Calculated properties

Calculations on a bilayer of SnSSe (S-Sn-Se from the bottom) on GaSe in AbbA AbC stacking (sites lettered from the bottom, anions in capitals, strained to a common lattice) with rev-vdW-DF2 (remark: not checked against measurements) yield an electrostatic potential difference (vacuum above minus vacuum below) of 254.4 mV.
Calculations on a HfSSe (S-Hf-Se from the bottom) on GaSe bilayer in AbbA AcB stacking (sites lettered from the bottom, anions in capitals, strained to a common lattice) with rev-vdW-DF2 (remark: not checked against measurements) yield an electrostatic potential difference (vacuum above minus vacuum below) of -140.1 mV.
With HSE06-D3(BJ) on r2SCAN+rVV10 geometries, we obtain for a bilayer of ZrSSe (Se-Zr-S from the bottom) on ZrSe2 in AbC BaC stacking (sites lettered from the bottom, anions in capitals, strained to a common lattice) (remark: not checked against measurements) an electrostatic potential difference (vacuum above minus vacuum below) of 14.6 mV.
Calculations on a bilayer of H-WSTe (S-W-Te from the bottom) in AbA CaC stacking (sites lettered from the bottom, anions in capitals) with HSE06-D3(BJ) on r2SCAN+rVV10 geometries (remark: not checked against measurements) yield an electrostatic potential difference (vacuum above minus vacuum below) of 2923.4 mV.